Calculated properties

r2SCAN+rVV10 with HSE06 band edges run on tetragonal La2BiO2 (103)/cubic Rb2S (111) (remark: this method failed a lab check: a barrier's change between two metals on one substrate) finished: electron injection barrier = 0.477 eV, hole injection barrier = 2.48 eV
r2SCAN+rVV10 with HSE06 band edges run on hexagonal NbGe2 (10-10)/cubic AlAs (110) (remark: this method failed a lab check: a barrier's change between two metals on one substrate) finished: electron injection barrier = 0.946 eV, hole injection barrier = 1.03 eV
r2SCAN+rVV10 with HSE06 band edges run on cubic VN (100)/cubic CaSe (100) (remark: this method failed a lab check: a barrier's change between two metals on one substrate) finished: electron injection barrier = 1.06 eV, hole injection barrier = 1.78 eV
r2SCAN+rVV10 with HSE06 band edges run on Ca2N/1L antimonene (remark: the sheet didn't stay whole; this method failed a lab check: a barrier's change between two contacts, against spectra) finished: electron injection barrier = 0.582 eV, hole injection barrier = 0.888 eV
r2SCAN+rVV10 with HSE06 band edges run on rhombohedral MoB2 (01-12)/hexagonal InN (0001)A, lattice match 2 (remark: this method failed a lab check: a barrier's change between two metals on one substrate) finished: electron injection barrier = -0.451 eV, hole injection barrier = 1.14 eV
r2SCAN+rVV10 with HSE06 band edges run on cubic Ag (111)/rhombohedral CaSnF6 (01-12) (remark: this method failed a lab check: a barrier's change between two metals on one substrate) finished: electron injection barrier = 0.943 eV, hole injection barrier = 7.03 eV
r2SCAN+rVV10 with HSE06 band edges run on rhombohedral trifluoride-type AlF3 (01−12)–TiAl (101) interface finished: electron injection barrier = 2.36 eV
r2SCAN+rVV10 with HSE06 band edges run on I4/mcm CoSn2(110) on Pnma MoO3(100) (remark: this method failed a lab check: a barrier's change between two metals on one substrate) finished: electron injection barrier = 0.263 eV, hole injection barrier = 2.94 eV
r2SCAN+rVV10 with HSE06 band edges run on hexagonal WC (10-10)/cubic LiH (100), lattice match 2 (remark: this method failed a lab check: a barrier's change between two metals on one substrate) finished: electron injection barrier = 2.82 eV, hole injection barrier = 1.15 eV
r2SCAN+rVV10 with HSE06 band edges run on cubic Al (111)/cubic AlSb (111)B, lattice match 3 (remark: this method failed a lab check: a barrier's change between two metals on one substrate) finished: electron injection barrier = 1.17 eV, hole injection barrier = 0.386 eV
r2SCAN+rVV10 with HSE06 band edges run on hexagonal Os (10-11)/6H SiC (10-10) (remark: this method failed a lab check: a barrier's change between two metals on one substrate) finished: electron injection barrier = 1.56 eV, hole injection barrier = 1.36 eV
r2SCAN+rVV10 with HSE06 band edges run on hexagonal Ti3Al (0001)/cubic NaBr (100) (remark: this method failed a lab check: a barrier's change between two metals on one substrate) finished: electron injection barrier = 0.883 eV, hole injection barrier = 4.45 eV
r2SCAN+rVV10 with HSE06 band edges run on Tl (0001)/1L WSSe (Se side down) (remark: this method failed a lab check: a barrier's change between two contacts, against spectra) finished: electron injection barrier = 0.536 eV, hole injection barrier = 1.39 eV
r2SCAN+rVV10 with HSE06 band edges run on hexagonal Ru (10-10)/cubic BaO (100) (remark: this method failed a lab check: a barrier's change between two metals on one substrate) finished: electron injection barrier = 0.565 eV, hole injection barrier = 2.66 eV
r2SCAN+rVV10 with HSE06 band edges run on tetragonal IrO2 (100)/tetragonal MgSb2O6 (100) (remark: this method failed a lab check: a barrier's change between two metals on one substrate) finished: electron injection barrier = 0.446 eV, hole injection barrier = 2.83 eV
r2SCAN+rVV10 with HSE06 band edges run on cubic Cr (110)/cubic C (110) (remark: this method failed a lab check: a barrier's change between two metals on one substrate) finished: electron injection barrier = 4.12 eV, hole injection barrier = 1.19 eV
r2SCAN with HSE06 band edges run on Mo on InGaAs2(001) (remark: this method failed a lab check: a barrier's change between two contacts on one III–V crystal; this method failed a lab check: a barrier's change between two nitrides or other such compounds on Si or Ge) finished: electron injection barrier = 0.0225 eV, hole injection barrier = 0.496 eV
r2SCAN+rVV10 with HSE06 band edges run on hexagonal Ti (10-10)/tetragonal ZnSb2O6 (101) (remark: this method failed a lab check: a barrier's change between two metals on one substrate) finished: electron injection barrier = -0.654 eV, hole injection barrier = 3.47 eV
r2SCAN+rVV10 with HSE06 band edges run on tetragonal In (101)/orthorhombic CoAsS (010) (remark: this method failed a lab check: a barrier's change between two metals on one substrate) finished: electron injection barrier = 0.935 eV, hole injection barrier = 0.849 eV
r2SCAN+rVV10 with HSE06 band edges run on hexagonal Ti (10-10)/tetragonal Ca4Bi2O (001) (remark: this method failed a lab check: a barrier's change between two metals on one substrate) finished: electron injection barrier = 0.460 eV, hole injection barrier = 0.463 eV
r2SCAN+rVV10 with HSE06 band edges run on Pt(001) on CaZrO3(001) (orthorhombic perovskite structure) finished: electron injection barrier = 2.62 eV
r2SCAN+rVV10 with HSE06 band edges run on P63/mmc Co(0001) on R3m MoS2(0001) (remark: this method failed a lab check: a barrier's change between two metals on one substrate) finished: electron injection barrier = 0.581 eV, hole injection barrier = 0.830 eV [measured: Co on MoS2: Schottky barrier for electrons 38 meV (monolayer, flatband barrier, direct contact without hBN)]
r2SCAN+rVV10 with HSE06 band edges run on cubic CoSi2 (111)/cubic NaH (100) (remark: this method failed a lab check: a barrier's change between two metals on one substrate) finished: electron injection barrier = 1.81 eV, hole injection barrier = 3.09 eV
r2SCAN+rVV10 with HSE06 band edges run on tetragonal La2BiO2 (103)/rhombohedral CdCN2 (11-20) (remark: this method failed a lab check: a barrier's change between two metals on one substrate) finished: electron injection barrier = 1.58 eV, hole injection barrier = 2.02 eV
r2SCAN+rVV10 with HSE06 band edges run on Cmcm HfSi2(010) on Fm-3m MgO(100), fit 2 (remark: this method failed a lab check: a barrier's change between two metals on one substrate) finished: electron injection barrier = 2.25 eV, hole injection barrier = 4.44 eV
r2SCAN+rVV10 with HSE06 band edges run on Fm-3m Au(100) on Fm-3m SrSe(100) (remark: this method failed a lab check: a barrier's change between two metals on one substrate) finished: electron injection barrier = 1.25 eV, hole injection barrier = 1.69 eV
r2SCAN+rVV10 with HSE06 band edges run on cubic Au (111)/rhombohedral GeTe (11-20) (remark: this method failed a lab check: a barrier's change between two metals on one substrate) finished: electron injection barrier = 0.677 eV
r2SCAN with HSE06 band edges run on HfSi2/Ge (111) interface finished: electron injection barrier = 0.544 eV, hole injection barrier = 0.108 eV
r2SCAN+rVV10 with HSE06 band edges run on cubic Ni (100)/cubic MgS (100) (remark: this method failed a lab check: a barrier's change between two metals on one substrate) finished: electron injection barrier = 0.645 eV, hole injection barrier = 3.19 eV
r2SCAN+rVV10 with HSE06 band edges run on cubic Al (111)/rhombohedral Al2O3 (0001) (remark: this method failed a lab check: a barrier's change between two metals on one substrate) finished: electron injection barrier = 4.10 eV, hole injection barrier = 4.10 eV [measured: Al on Al2O3: Schottky barrier for electrons 1.5 eV (film, barrier 1 of asymmetric Al-Al2O3-Al tunnel junction, tunnel current temperature dependence)]
r2SCAN+rVV10 with HSE06 band edges run on orthorhombic Mo2C (010)/trigonal SiO2 (10-10) (remark: this method failed a lab check: a barrier's change between two metals on one substrate) finished: electron injection barrier = 2.80 eV, hole injection barrier = 5.07 eV
r2SCAN+rVV10 with HSE06 band edges run on R-3c Ni3C(10-14) on F-43m ZnS(110) (remark: this method failed a lab check: a barrier's change between two metals on one substrate) finished: electron injection barrier = 1.61 eV, hole injection barrier = 1.79 eV